Simulation summary

We ran r2SCAN+rVV10 on YScInN₃ [#44] ([001], [100] shear strain component = +3.6%) and found that its electron effective mass m* is 0.42 m_e.
We ran LDA+U on Li₂PbTiO₄ [#119] (P = 6 GPa) (remark: doubtful) and found that its electron effective mass m* is 0.87 m_e.
We ran GGA-PBEsol on ordered Sn₀.₂₅Ge₀.₂₅Si₀.₅O₂ [#6] (+1.5% (001) biaxial strain, out-of-plane dimension fixed) and found that its electron effective mass m* is 0.30 m_e.
When Li2TaNbO6 [R-3] (at 2.5 GPa) is calculated with GGA-PBE, the electron effective mass m* is 0.63 m_e.
When a 2D slab of ordered HfPtSe₁.₅S₂.₅ (+1.5% in-plane biaxial strain) is calculated with GGA-PBEsol, the electron effective mass m* is 0.70 m_e.
When ordered Cd₀.₂₅Zn₀.₇₅Se₀.₅Te₀.₅ [#6] is calculated with LDA, the electron effective mass m* is 0.06 m_e.
When Sn4S5Se3 [Cm] (-2% biaxial strain in the (001) plane) is calculated with LDA, the electron effective mass m* is 0.34 m_e.
We ran r2SCAN+rVV10 on BaSr2Sn3O9 [P4/mmm] and found that its electron effective mass m* is 0.22 m_e.